Relaxed structures from a DFT study of interstitial H in amorphous In-Al-Zn oxide (In:Al:Zn = 3:1:2)

They can include metastable forms and reference structures, such as a clean host or a free molecule. Learned potentials proposed many of the starting structures, and made any amorphous part.

A periodic cell (Al11HIn33O88Zn22, charge +1), relaxed in r2SCAN:
155
Lattice="12.4054 0 0 0 12.4054 0 0 0 12.4054" pbc="T T T"
Zn 0.859 6.203 0.05
Zn 10.969 7.643 0.008
O 2.571 7.268 0.099
O 6.966 12.394 0.051
O 1.636 4.491 0.243
O 5.33 9.74 0.201
In 3.996 5.819 0.392
In 7.724 1.926 0.511
O 8.251 4.126 0.553
In 10.347 4.606 0.621
O 11.768 9.367 0.711
O 3.859 0.309 0.8
In 6.776 8.366 0.928
Zn 0.728 2.955 1.097
In 9.912 10.343 1.137
Zn 10.522 1.137 1.229
In 5.544 11.522 1.284
O 11.275 2.916 1.478
O 12.056 6.553 1.487
In 3.217 8.949 1.476
In 3.923 2.392 1.59
O 7.706 6.569 1.703
O 4.786 7.516 1.687
O 6.106 2.554 1.806
O 0.946 11.485 1.904
O 4.065 4.444 1.992
O 1.932 1.979 2.24
In 6.833 4.61 2.208
O 8.903 1.841 2.314
O 9.957 8.454 2.471
O 10.309 11.911 2.467
O 4.121 10.535 2.639
In 2.697 12.227 2.646
O 10.024 5.323 2.68
Al 9.123 6.878 2.739
In 12.238 8.414 2.683
O 1.872 8.517 2.933
O 6.871 11.823 2.859
O 6.645 8.931 3.067
Zn 12.058 5.49 3.179
Zn 6.16 1.28 3.344
O 4.237 1.148 3.415
Al 5.424 7.658 3.354
Zn 12.076 11.637 3.358
Al 4.186 4.997 3.646
O 5.663 5.946 3.604
In 9.873 3.358 3.675
In 8.854 0.32 3.852
Zn 0.999 2.315 3.923
O 12.116 3.756 3.982
Al 6.968 10.436 3.966
O 7.852 4.212 4.052
O 2.655 5.621 4.189
O 11.733 9.896 4.191
O 12.298 6.983 4.368
O 8.631 10.686 4.444
O 0.295 0.608 4.538
O 8.804 7.265 4.457
Zn 2.18 7.476 4.535
O 2.446 11.441 4.58
O 4.364 8.156 4.691
In 9.834 9.082 4.752
O 7.224 1.313 4.876
O 4.628 3.781 4.86
O 10.035 1.661 4.973
In 4.027 10.243 4.986
Zn 3.981 1.937 5.135
O 5.998 10.635 5.402
Zn 6.503 3.763 5.455
O 2.122 2.416 5.578
In 8.551 5.69 5.707
O 10.086 4.325 5.773
Zn 12.017 3.922 5.915
Zn 11.413 0.765 6.013
In 2.68 4.568 6.009
Zn 0.069 9.841 6.015
In 1.742 0.091 6.158
O 1.482 8.446 6.224
Zn 5.226 7.111 6.288
O 6.555 5.681 6.355
In 12.212 7 6.472
O 10.819 8.565 6.552
O 4.899 1.566 6.817
O 0.781 5.168 6.82
In 7.002 1.008 6.883
O 3.637 6.23 6.863
O 12.253 11.55 6.867
O 11.898 2.389 7.137
In 9.651 2.672 7.102
O 7.537 3.163 7.119
O 3.352 10.848 7.069
O 8.452 9.768 7.239
O 9.072 0.601 7.316
Zn 6.547 10.155 7.272
O 5.149 8.697 7.566
O 8.863 6.215 7.816
In 2.845 8.855 7.826
Zn 1.345 2.558 7.948
O 3.057 3.617 7.864
Zn 9.23 8.135 7.858
O 1.818 0.673 8.141
Al 4.419 2.567 8.184
O 6.319 11.948 8.247
Zn 4.269 12.121 8.234
In 9.517 11.216 8.276
In 7.076 5.12 8.376
O 11.631 6.718 8.57
In 3.852 5.587 8.832
O 5.427 3.846 8.9
Zn 0.795 5.621 8.888
O 9.918 3.489 9.025
In 0.444 11.666 9.025
O 5.705 6.536 9.144
O 2.237 6.97 9.052
O 1.392 9.659 9.179
Al 5.63 8.263 9.259
O 11.139 10.419 9.319
O 4.212 1.368 9.417
Zn 11.582 8.546 9.519
O 1.123 3.843 9.627
O 11.357 0.795 9.727
O 6.923 9.342 9.74
In 10 5.812 9.778
O 9.53 8.042 9.863
In 11.648 2.829 10.125
O 4.126 8.709 10.104
O 8.764 11.895 10.121
Zn 8.563 3.022 10.333
O 8.007 4.958 10.338
In 6.723 12.252 10.369
O 4.672 11.494 10.504
In 1.984 8.266 10.705
O 6.884 2.139 10.837
O 3.533 4.884 10.802
Al 8.139 8.635 10.806
Al 10.134 0.272 10.892
In 5.354 3.562 10.986
O 1.381 12.219 10.953
O 11.236 4.609 11.117
O 0.035 7.541 11.089
In 3.324 0.585 11.151
Al 2.151 3.672 11.171
Al 4.258 9.996 11.259
H 0.942 1.257 11.366
O 7.11 7.359 11.523
O 0.868 2.239 11.575
O 9.569 1.794 11.663
O 3.572 2.608 11.822
Al 7.735 5.74 12.018
O 9.549 6.381 12.092
O 2.617 9.952 12.063
O 10.909 11.902 12.285
O 5.948 5.055 12.399
O 8.455 9.452 12.401
In 0.54 10.99 12.393

A periodic cell (Al11HIn33O88Zn22, charge +1), relaxed in HSE06:
155
Lattice="12.4054 0 0 0 12.4054 0 0 0 12.4054" pbc="T T T"
Zn 10.993 7.618 0.028
O 8.466 9.439 0.004
In 0.55 11.005 0.004
O 6.947 0.01 0.056
Zn 0.9 6.22 0.089
O 2.606 7.264 0.087
O 1.615 4.481 0.212
O 5.349 9.736 0.212
In 4.023 5.822 0.383
In 7.706 1.924 0.529
O 8.242 4.114 0.551
In 10.333 4.564 0.601
O 11.784 9.38 0.724
O 3.87 0.325 0.806
In 6.789 8.361 0.935
Zn 0.74 2.931 1.062
In 9.929 10.338 1.117
Zn 10.502 1.14 1.226
In 5.542 11.52 1.276
O 11.287 2.905 1.442
O 12.078 6.566 1.503
In 3.233 8.946 1.479
In 3.925 2.404 1.592
O 7.703 6.554 1.71
O 4.793 7.518 1.685
O 6.107 2.575 1.822
O 0.963 11.522 1.902
O 4.034 4.454 1.98
O 1.937 1.99 2.243
In 6.851 4.607 2.22
O 8.897 1.839 2.329
O 9.968 8.428 2.458
O 10.299 11.898 2.454
O 4.118 10.538 2.626
In 2.718 12.243 2.64
O 10.025 5.291 2.659
Al 9.137 6.85 2.72
In 12.251 8.408 2.679
O 6.86 11.805 2.848
O 1.878 8.52 2.918
O 6.652 8.916 3.064
Zn 12.035 5.484 3.19
Al 5.427 7.651 3.348
Zn 12.078 11.637 3.345
O 4.239 1.18 3.412
Zn 6.161 1.272 3.352
Al 4.174 4.998 3.633
O 5.655 5.936 3.588
In 9.852 3.347 3.698
In 8.858 0.299 3.85
Zn 0.99 2.309 3.926
O 12.085 3.74 3.985
Al 6.971 10.426 3.958
O 7.848 4.213 4.061
O 2.656 5.625 4.195
O 11.734 9.887 4.172
O 12.308 6.982 4.37
O 8.832 7.232 4.439
O 8.636 10.66 4.429
Zn 2.164 7.479 4.524
O 0.305 0.591 4.551
O 2.52 11.497 4.58
O 4.372 8.161 4.683
In 9.84 9.057 4.694
O 7.229 1.231 4.88
O 4.618 3.794 4.855
O 10.025 1.642 4.973
In 4.043 10.242 4.973
Zn 3.959 1.955 5.139
O 6.005 10.604 5.395
Zn 6.478 3.828 5.468
O 2.106 2.451 5.587
In 8.56 5.697 5.719
O 10.063 4.312 5.782
Zn 12.001 3.922 5.92
Zn 11.423 0.78 6.019
In 2.677 4.58 6.01
Zn 0.019 9.827 6.019
In 1.728 0.046 6.16
O 1.469 8.45 6.237
Zn 5.21 7.125 6.298
O 6.572 5.711 6.364
In 12.215 7.009 6.471
O 10.795 8.543 6.508
O 4.89 1.568 6.823
O 0.772 5.179 6.803
In 6.998 1.027 6.884
O 3.647 6.207 6.87
O 12.26 11.542 6.866
O 11.883 2.395 7.148
In 9.631 2.668 7.105
O 7.521 3.17 7.103
O 3.355 10.839 7.058
O 9.055 0.617 7.343
O 8.446 9.786 7.286
Zn 6.544 10.162 7.28
O 5.132 8.703 7.582
O 8.857 6.217 7.821
In 2.829 8.88 7.833
Zn 1.364 2.551 7.904
O 3.066 3.626 7.862
Zn 9.238 8.146 7.866
O 1.799 0.659 8.12
Al 4.418 2.574 8.191
Zn 4.274 12.148 8.198
In 9.491 11.236 8.301
O 6.317 11.972 8.255
In 7.071 5.134 8.384
O 11.626 6.729 8.564
In 3.851 5.591 8.835
O 5.434 3.845 8.907
Zn 0.801 5.641 8.877
O 9.901 3.462 9.018
In 0.435 11.668 9.031
O 5.696 6.537 9.145
O 2.253 6.987 9.052
O 1.394 9.666 9.194
Al 5.621 8.263 9.266
O 11.133 10.428 9.291
O 4.185 1.367 9.411
Zn 11.584 8.553 9.545
O 1.118 3.853 9.609
O 11.357 0.803 9.748
In 9.993 5.815 9.772
O 6.924 9.312 9.755
O 9.535 8.029 9.879
In 11.659 2.838 10.079
O 4.13 8.725 10.117
O 8.754 11.914 10.137
O 8.016 4.967 10.335
Zn 8.569 3.027 10.361
In 6.719 12.288 10.379
O 4.692 11.511 10.548
In 2.001 8.273 10.709
O 6.873 2.148 10.847
O 3.536 4.879 10.794
Al 8.14 8.616 10.819
Al 10.132 0.28 10.904
In 5.348 3.562 10.985
O 1.394 12.204 10.956
O 11.185 4.583 11.087
O 0.058 7.556 11.101
In 3.327 0.586 11.159
Al 2.151 3.673 11.151
H 0.95 1.257 11.33
Al 4.274 10.003 11.275
O 0.88 2.233 11.535
O 7.117 7.348 11.545
O 9.542 1.775 11.695
O 3.577 2.609 11.82
Al 7.743 5.731 12.026
O 9.557 6.363 12.12
O 2.633 9.944 12.079
O 10.914 11.888 12.276
O 5.947 5.045 12.387

A periodic cell (Al11HIn33O88Zn22, charge +1), relaxed in r2SCAN:
155
Lattice="12.4054 0 0 0 12.4054 0 0 0 12.4054" pbc="T T T"
O 6.934 0.037 0.111
O 2.566 7.239 0.112
O 1.795 4.516 0.25
O 5.329 9.813 0.175
In 3.939 5.737 0.371
In 7.764 1.935 0.544
O 8.232 4.097 0.546
In 10.338 4.472 0.604
O 11.767 9.343 0.688
O 3.808 0.291 0.794
Zn 0.872 2.828 0.915
In 6.734 8.378 0.872
In 9.894 10.298 1.097
Zn 10.586 1.081 1.316
O 11.429 2.813 1.335
In 5.537 11.547 1.347
O 12.088 6.531 1.483
In 3.235 8.921 1.483
In 4.007 2.37 1.607
O 7.668 6.529 1.604
O 4.812 7.522 1.685
O 6.172 2.505 1.871
O 0.932 11.507 1.873
O 4.221 4.439 2.029
O 2 1.989 2.249
In 6.751 4.606 2.192
O 8.981 1.812 2.355
O 9.921 8.383 2.363
O 10.26 11.803 2.517
O 9.97 5.236 2.608
Al 9.084 6.801 2.646
In 12.325 8.371 2.61
In 2.688 12.238 2.631
O 4.129 10.534 2.665
O 6.972 11.74 2.908
O 1.923 8.466 2.975
O 6.686 8.922 3.053
Zn 11.959 5.483 3.165
Zn 12.08 11.625 3.33
O 4.301 1.1 3.431
Zn 6.223 1.246 3.4
Al 5.448 7.688 3.35
In 9.78 3.334 3.749
Al 4.196 5.044 3.663
O 5.669 5.995 3.664
Zn 0.96 2.346 3.844
In 8.877 0.235 3.908
O 12.045 3.749 3.957
Al 7.033 10.363 4.032
O 7.782 4.196 4.059
O 2.632 5.657 4.142
O 11.81 9.862 4.108
O 11.855 7.037 4.329
O 8.727 7.197 4.355
O 0.282 0.624 4.477
In 9.988 8.874 4.534
Zn 2.4 7.538 4.605
O 2.447 11.465 4.586
O 4.389 8.214 4.693
O 8.682 10.52 4.679
O 7.26 1.176 4.935
O 4.597 3.821 4.878
O 10.007 1.624 5.026
In 4.061 10.322 5.004
Zn 3.983 1.958 5.106
O 2.111 2.422 5.505
Zn 6.451 3.843 5.505
O 6.041 10.578 5.459
In 8.537 5.702 5.706
O 10.059 4.316 5.782
Zn 12.001 3.919 5.889
Zn 11.439 0.786 5.982
In 2.639 4.576 5.958
Zn 0.07 9.872 5.957
In 1.736 0.17 6.122
O 1.442 8.428 6.166
Zn 5.23 7.141 6.296
H 8.54 10.167 6.337
O 6.544 5.718 6.378
In 12.158 7.022 6.411
O 10.748 8.618 6.513
O 0.75 5.207 6.744
O 4.896 1.642 6.802
O 3.597 6.276 6.787
O 12.259 11.565 6.827
In 6.961 1.084 6.95
O 11.916 2.389 7.108
O 7.568 3.217 7.125
O 3.346 10.847 7.117
In 9.686 2.702 7.182
O 8.378 9.925 7.292
O 9.01 0.676 7.419
Zn 6.344 10.245 7.437
O 5.089 8.689 7.596
O 3.031 3.659 7.807
O 8.863 6.257 7.79
In 2.797 8.833 7.806
Zn 9.335 8.165 7.87
Zn 1.328 2.585 8
O 1.802 0.688 8.116
Al 4.377 2.601 8.175
O 6.231 12.029 8.32
In 7.091 5.161 8.393
In 9.534 11.377 8.407
Zn 4.11 12.137 8.425
O 11.62 6.731 8.522
O 5.436 3.858 8.847
Zn 0.793 5.649 8.84
In 3.847 5.585 8.759
O 2.26 6.975 9.033
In 0.421 11.64 8.985
O 10.045 3.519 9.096
O 5.675 6.539 9.144
O 1.25 9.518 9.116
Al 5.589 8.259 9.294
O 11.101 10.412 9.285
O 4.064 1.488 9.457
Zn 11.692 8.556 9.471
O 1.137 3.902 9.598
O 6.947 9.315 9.631
O 11.305 0.776 9.75
In 10.055 5.786 9.803
O 9.551 8.052 9.841
O 4.114 8.795 10.132
O 8.702 11.934 10.228
In 11.805 2.756 10.279
Zn 8.621 3.026 10.327
O 8.022 4.953 10.332
In 6.629 12.361 10.435
O 4.541 11.624 10.517
O 3.572 4.89 10.722
In 2.007 8.242 10.723
O 6.932 2.142 10.801
Al 8.141 8.636 10.755
O 1.415 11.896 10.804
In 5.417 3.581 10.939
Al 10.101 0.309 10.965
Al 2.248 3.688 11.138
O 0.045 7.489 11.07
In 3.026 0.76 11.195
O 11.356 4.588 11.188
Al 4.186 10.11 11.283
O 1.246 2.178 11.447
O 7.111 7.365 11.472
O 9.584 1.847 11.698
O 3.761 2.695 11.912
Al 7.734 5.749 12.031
O 9.571 6.322 12.062
O 2.59 9.903 12.121
O 10.872 11.907 12.337
O 5.947 5.065 12.377
Zn 0.832 6.124 12.403
Zn 10.981 7.593 12.4
O 8.425 9.454 12.353
In 0.521 10.983 12.367

A periodic cell (Al11HIn33O88Zn22, charge +1), relaxed in HSE06:
155
Lattice="12.4054 0 0 0 12.4054 0 0 0 12.4054" pbc="T T T"
Zn 0.878 6.157 0.042
Zn 11.002 7.578 0.001
O 6.904 0.063 0.11
O 2.605 7.237 0.1
O 1.789 4.515 0.228
O 5.353 9.818 0.175
In 3.955 5.731 0.36
O 8.228 4.096 0.541
In 7.743 1.941 0.553
In 10.328 4.464 0.594
O 11.778 9.352 0.709
O 3.808 0.302 0.793
Zn 0.878 2.824 0.896
In 6.743 8.376 0.878
In 9.907 10.293 1.089
Zn 10.559 1.095 1.297
O 11.429 2.816 1.293
In 5.527 11.548 1.337
O 12.092 6.537 1.492
In 3.243 8.923 1.486
In 4.005 2.382 1.602
O 7.668 6.525 1.619
O 4.819 7.536 1.681
O 6.169 2.535 1.873
O 0.948 11.53 1.877
O 4.192 4.448 2.02
O 2.001 1.998 2.245
In 6.765 4.614 2.197
O 8.967 1.815 2.36
O 9.927 8.373 2.369
O 10.25 11.8 2.504
O 9.97 5.218 2.601
Al 9.096 6.788 2.644
In 12.317 8.362 2.622
In 2.704 12.255 2.627
O 4.121 10.538 2.654
O 6.953 11.734 2.895
O 1.915 8.467 2.952
O 6.69 8.915 3.056
Zn 11.946 5.471 3.173
Al 5.444 7.69 3.345
Zn 12.076 11.616 3.32
O 4.304 1.138 3.413
Zn 6.224 1.253 3.396
O 5.658 5.994 3.648
Al 4.186 5.045 3.655
Zn 0.957 2.331 3.849
In 9.762 3.325 3.762
In 8.871 0.229 3.894
O 12.02 3.725 3.952
Al 7.026 10.365 4.024
O 7.78 4.201 4.059
O 11.796 9.853 4.108
O 2.634 5.658 4.154
O 11.896 7.023 4.333
O 8.761 7.177 4.357
O 0.284 0.604 4.49
In 9.97 8.879 4.521
Zn 2.388 7.545 4.587
O 2.529 11.542 4.598
O 4.382 8.219 4.685
O 8.675 10.517 4.664
O 7.252 1.121 4.935
O 4.589 3.83 4.873
O 9.991 1.608 5.013
In 4.072 10.323 5.007
Zn 3.971 1.967 5.108
O 2.1 2.434 5.517
Zn 6.438 3.877 5.509
O 6.042 10.554 5.455
In 8.544 5.702 5.713
O 10.04 4.301 5.786
Zn 11.988 3.913 5.886
Zn 11.43 0.793 5.981
In 2.644 4.579 5.962
Zn 0.024 9.856 5.974
In 1.712 0.155 6.126
O 1.437 8.428 6.178
Zn 5.219 7.144 6.303
H 8.545 10.173 6.343
O 6.561 5.733 6.381
In 12.169 7.019 6.408
O 10.741 8.592 6.489
O 0.747 5.205 6.732
O 4.902 1.651 6.804
O 3.609 6.249 6.798
O 12.265 11.56 6.829
In 6.962 1.093 6.943
O 11.897 2.389 7.108
O 7.559 3.216 7.117
O 3.358 10.824 7.118
In 9.673 2.702 7.188
O 8.391 9.935 7.294
O 9.004 0.685 7.432
Zn 6.349 10.24 7.44
O 5.084 8.685 7.608
O 3.039 3.661 7.809
O 8.86 6.249 7.791
In 2.785 8.846 7.813
Zn 9.346 8.159 7.879
Zn 1.335 2.581 7.976
O 1.777 0.676 8.106
Al 4.378 2.601 8.179
O 6.244 12.038 8.323
In 7.088 5.163 8.395
In 9.511 11.39 8.42
Zn 4.125 12.132 8.42
O 11.619 6.734 8.517
In 3.851 5.584 8.763
Zn 0.801 5.66 8.833
O 5.439 3.854 8.857
O 2.278 6.987 9.033
In 0.411 11.647 8.999
O 10.029 3.5 9.091
O 5.673 6.534 9.143
O 1.255 9.522 9.131
O 11.093 10.421 9.248
Al 5.591 8.252 9.297
O 4.044 1.478 9.446
Zn 11.709 8.561 9.484
O 1.129 3.905 9.588
O 6.965 9.281 9.627
O 11.306 0.791 9.778
In 10.048 5.781 9.795
O 9.562 8.04 9.851
O 4.128 8.801 10.143
O 8.695 11.944 10.233
In 11.809 2.767 10.262
O 8.031 4.964 10.325
Zn 8.625 3.031 10.351
In 6.626 12.388 10.44
O 4.551 11.629 10.528
O 3.574 4.885 10.715
In 2.03 8.249 10.724
O 6.922 2.154 10.803
Al 8.148 8.616 10.765
O 1.411 11.887 10.818
In 5.413 3.584 10.941
Al 10.097 0.309 10.975
Al 2.248 3.688 11.126
O 0.075 7.508 11.084
In 3.023 0.761 11.193
O 11.304 4.571 11.162
Al 4.204 10.113 11.292
O 1.258 2.179 11.425
O 7.116 7.36 11.49
O 9.552 1.821 11.728
O 3.767 2.694 11.908
Al 7.741 5.745 12.032
O 9.573 6.318 12.08
O 2.61 9.896 12.128
O 10.874 11.891 12.329
O 5.946 5.062 12.371
O 8.439 9.441 12.359
In 0.526 10.99 12.389

A periodic cell (Al11HIn33O88Zn22, charge -1), relaxed in r2SCAN:
155
Lattice="12.4054 0 0 0 12.4054 0 0 0 12.4054" pbc="T T T"
O 5.941 5.155 0.039
Zn 0.644 5.931 0.01
O 2.372 7.201 0.129
In 0.378 11.053 0.071
O 1.885 4.472 0.292
Zn 10.916 7.598 0.303
In 3.853 5.79 0.386
In 7.71 1.923 0.458
O 8.194 4.113 0.605
In 10.287 4.419 0.745
In 6.655 8.359 0.83
O 11.78 9.399 0.807
O 3.686 0.318 0.85
Zn 0.89 2.896 1.067
In 9.851 10.275 1.135
In 5.428 11.502 1.055
Zn 10.577 1.075 1.244
O 11.432 2.783 1.391
In 3.043 8.91 1.43
In 3.97 2.331 1.644
O 12.114 6.497 1.603
O 4.667 7.511 1.619
O 7.645 6.544 1.699
O 6.117 2.509 1.863
O 0.946 11.571 1.945
O 4.122 4.419 1.954
O 8.923 1.784 2.202
In 6.72 4.599 2.196
O 9.954 8.268 2.21
O 2.003 2.017 2.345
O 4.101 10.467 2.401
O 10.396 11.814 2.412
O 6.819 11.803 2.614
O 9.937 5.221 2.748
Al 9.072 6.826 2.74
In 12.125 8.367 2.815
In 2.749 12.104 2.789
O 6.551 8.885 2.936
O 1.761 8.541 2.971
Zn 12.043 5.435 3.223
Al 5.313 7.667 3.282
Zn 6.17 1.167 3.404
Zn 12.098 11.597 3.439
O 4.254 1.092 3.498
Al 4.028 5.047 3.565
O 5.549 5.963 3.611
In 8.913 0.194 3.708
Al 6.859 10.434 3.729
In 9.788 3.253 3.781
Zn 0.989 2.284 3.966
O 12.061 3.704 3.97
O 7.738 4.163 4.107
O 8.557 10.54 4.139
O 2.535 5.698 4.164
O 11.568 9.873 4.285
O 12.077 6.925 4.445
O 8.822 7.267 4.461
O 0.453 0.527 4.609
O 10.285 1.438 4.613
Zn 2.217 7.559 4.564
O 2.438 11.127 4.649
O 4.363 3.796 4.723
O 4.311 8.127 4.666
O 7.41 1.134 4.815
In 9.676 9.132 5.091
O 5.957 10.719 5.183
Zn 3.943 1.896 5.256
Zn 6.211 3.884 5.344
In 4.033 10.103 5.367
O 2.038 2.567 5.652
In 8.572 5.61 5.668
Zn 12.08 3.833 5.881
O 10.039 4.116 5.863
Zn 11.359 0.675 6.031
In 2.693 4.603 6.019
Zn 0.077 9.803 6.043
In 1.847 0.041 6.178
H 3.738 0.556 6.29
Zn 5.282 7.053 6.262
O 1.441 8.358 6.252
O 6.557 5.536 6.385
O 5.616 2.405 6.529
In 12.156 6.927 6.521
O 10.905 8.57 6.718
O 0.783 5.121 6.844
In 7.385 1.238 6.863
O 3.62 6.307 6.898
Zn 6.683 10.277 6.95
O 0.003 11.524 6.887
O 8.574 9.733 6.975
O 9.519 0.632 7.149
O 12.053 2.313 7.124
O 5.456 8.768 7.244
O 3.253 10.626 7.305
In 10.041 2.735 7.569
O 8.893 6.282 7.655
O 3.269 3.572 7.858
Zn 9.232 8.151 7.927
Zn 1.515 2.527 7.955
O 8.02 2.986 8.039
In 2.607 8.721 8.001
O 6.923 11.941 8.019
Al 4.818 2.737 8.055
O 1.903 0.607 8.311
In 9.142 11.308 8.332
In 7.222 5.278 8.466
Zn 3.755 12.141 8.485
O 11.677 6.655 8.629
Zn 0.817 5.519 8.883
In 3.938 5.635 8.853
O 4.876 1.279 8.992
O 5.551 4.057 8.967
O 5.746 6.709 9.027
Al 5.699 8.445 8.985
In 0.221 11.684 9.024
O 2.227 6.912 9.198
O 0.998 9.453 9.216
O 10.406 3.78 9.346
O 10.846 10.53 9.281
Zn 11.5 8.651 9.469
O 7.08 9.338 9.567
O 11.332 0.93 9.745
O 1.259 3.802 9.655
O 4.123 8.915 9.718
O 9.546 8.002 9.887
In 6.485 0.277 10.131
Zn 8.628 3.101 10.134
In 10.28 5.872 10.095
O 8.602 12.248 10.112
O 8.137 5.044 10.376
O 4.273 11.675 10.441
In 11.9 2.799 10.528
O 6.971 2.325 10.85
O 3.618 4.918 10.797
In 1.681 8.196 10.829
Al 8.139 8.643 10.777
Al 10.064 0.406 10.868
O 1.229 11.863 10.856
In 5.458 3.684 11.03
Al 4.11 10.038 11.065
Al 2.324 3.634 11.182
O 12.156 7.463 11.157
In 2.846 0.643 11.353
O 11.629 4.659 11.533
O 7.166 7.35 11.502
O 9.631 1.971 11.637
O 1.264 2.148 11.605
O 3.788 2.558 11.71
O 2.564 9.822 11.969
Al 7.772 5.751 12.082
O 6.691 0.144 12.236
O 9.591 6.263 12.18
O 10.76 11.919 12.24
O 5.326 9.741 12.291
O 8.379 9.494 12.362

A periodic cell (Al11HIn33O88Zn22, charge -1), relaxed in HSE06:
155
Lattice="12.4054 0 0 0 12.4054 0 0 0 12.4054" pbc="T T T"
O 5.933 5.141 0.035
Zn 0.64 5.925 0.022
O 2.382 7.181 0.129
In 0.342 11.085 0.112
O 1.877 4.466 0.268
Zn 10.913 7.587 0.318
In 3.85 5.772 0.381
In 7.689 1.927 0.467
O 8.188 4.109 0.603
In 10.276 4.405 0.734
In 6.65 8.354 0.818
O 11.773 9.419 0.828
O 3.701 0.336 0.871
In 5.43 11.499 1.017
Zn 0.885 2.892 1.053
In 9.845 10.268 1.14
Zn 10.542 1.09 1.238
O 11.423 2.787 1.372
In 3.041 8.887 1.42
O 12.112 6.5 1.611
O 4.671 7.512 1.603
In 3.959 2.335 1.671
O 7.646 6.537 1.695
O 6.105 2.522 1.875
O 4.086 4.419 1.952
O 0.965 11.601 1.962
O 8.902 1.781 2.212
In 6.739 4.596 2.198
O 9.959 8.254 2.205
O 1.996 2.04 2.345
O 4.106 10.452 2.333
O 10.388 11.809 2.407
O 6.793 11.797 2.593
O 9.934 5.207 2.737
Al 9.076 6.813 2.728
In 12.12 8.362 2.818
In 2.787 12.062 2.8
O 1.749 8.551 2.949
O 6.552 8.88 2.918
Zn 12.019 5.436 3.236
Al 5.315 7.663 3.264
Zn 6.157 1.147 3.41
Zn 12.098 11.602 3.443
O 4.236 1.097 3.515
Al 4.029 5.055 3.558
O 5.556 5.956 3.578
In 8.917 0.191 3.707
Al 6.851 10.433 3.704
In 9.793 3.245 3.795
Zn 0.989 2.267 3.972
O 12.044 3.691 3.967
O 7.746 4.16 4.108
O 8.551 10.533 4.112
O 2.559 5.726 4.174
O 11.554 9.868 4.284
O 12.113 6.93 4.45
O 8.839 7.255 4.451
O 0.495 0.498 4.65
O 10.304 1.418 4.592
Zn 2.194 7.58 4.552
O 4.363 3.816 4.723
O 4.329 8.118 4.658
O 2.52 11.084 4.652
O 7.414 1.103 4.816
In 9.66 9.129 5.073
O 5.972 10.713 5.17
Zn 3.884 1.933 5.254
Zn 6.205 3.891 5.346
In 4.082 10.058 5.432
O 2.001 2.663 5.657
In 8.569 5.609 5.662
Zn 12.106 3.823 5.878
O 10.035 4.122 5.861
Zn 11.382 0.694 6.045
In 2.703 4.647 6.024
Zn 0.024 9.781 6.064
In 1.861 12.327 6.2
H 3.666 0.594 6.311
Zn 5.284 7.052 6.271
O 1.429 8.36 6.277
O 6.565 5.536 6.379
O 5.619 2.399 6.521
In 12.155 6.924 6.527
O 10.883 8.535 6.688
O 0.782 5.142 6.841
In 7.391 1.247 6.856
O 3.626 6.315 6.922
Zn 6.731 10.296 6.934
O 0.005 11.499 6.916
O 8.614 9.761 6.971
O 12.036 2.322 7.136
O 9.53 0.658 7.151
O 5.483 8.792 7.217
O 3.244 10.619 7.319
In 10.033 2.759 7.562
O 8.866 6.293 7.635
O 3.291 3.577 7.85
Zn 1.545 2.51 7.892
Zn 9.233 8.156 7.932
Al 4.838 2.744 8.05
O 8.019 2.983 8.029
In 2.568 8.732 8.03
O 6.952 11.958 8.012
O 1.887 0.589 8.314
In 9.167 11.339 8.325
In 7.218 5.293 8.465
Zn 3.737 12.159 8.521
O 11.667 6.647 8.64
Zn 0.824 5.526 8.88
In 3.944 5.641 8.862
O 4.908 1.28 8.98
O 5.559 4.066 8.972
O 5.74 6.722 8.995
Al 5.705 8.457 8.958
In 0.218 11.691 9.057
O 2.234 6.922 9.216
O 10.397 3.77 9.35
O 0.992 9.452 9.251
O 10.848 10.54 9.275
Zn 11.495 8.654 9.513
O 1.267 3.799 9.642
O 7.099 9.312 9.55
O 4.136 8.939 9.683
O 11.341 0.934 9.783
O 9.55 7.995 9.892
In 6.508 0.311 10.121
Zn 8.621 3.107 10.14
In 10.278 5.864 10.103
O 8.61 12.262 10.1
O 8.144 5.055 10.365
In 11.921 2.814 10.498
O 4.242 11.69 10.457
O 3.621 4.912 10.791
Al 8.139 8.628 10.778
Al 10.056 0.415 10.882
O 6.963 2.342 10.859
In 1.682 8.192 10.85
O 1.222 11.846 10.9
In 5.442 3.677 11.029
Al 4.122 10.037 11.05
Al 2.326 3.625 11.17
O 12.162 7.478 11.179
In 2.83 0.636 11.399
O 11.614 4.653 11.522
O 7.165 7.341 11.506
O 1.262 2.144 11.59
O 9.595 1.955 11.664
O 3.781 2.551 11.701
O 2.596 9.786 11.96
Al 7.77 5.743 12.081
O 6.683 0.16 12.218
O 9.59 6.248 12.18
O 10.742 11.915 12.246
O 5.364 9.75 12.25
O 8.391 9.475 12.365
